DFT results

crystal; symmetry; system; theory; remark; conduction-band effective mass [m_e]
Si₂C₃; C2/m; -1% uniaxial deformation along [100]; GFN1-xTB (tight binding); -; 0.77
ZnCdTe₂; P4̄m2; -; LMBJ; -; 0.15
Rb3CoH6; Fm-3m; -; optB86b-vdW; -; 0.71
HfTi₃Si₂C₆; P3m1; +2.4% strain along the [112̄0] axis, no transverse cell relaxation; PBEsol; doubtful; 0.67
AlGa₄NP₄; P1; -0.8% (001) biaxial strain; AK13; -; 0.41
YAB (YAl3B4O12); R32; at 4 GPa; HSE06; -; 2.00
Hf₂SnS₅Se; P3m1; +3% biaxial (0001) strain at constant perpendicular cell length; r2SCAN+D3(BJ); -; 0.61
carbon tetrachloride (CCl₄); Cmc2₁; -; r2SCAN+D3(BJ); -; 2.36
Cs₂Sr₂STe₂; C2/m; -; PBEsol; -; 0.29
KRb₅Cu₂Br₄; C2/m; at the lattice parameters of KRb₅Au₂Br₄; HSE06; -; 0.68
InGa₆P₄As₃; R3m; -; HLE17; -; 0.07
CuAgSbO3; Pc; at 10 GPa; r2SCAN+D3(BJ); -; 1.42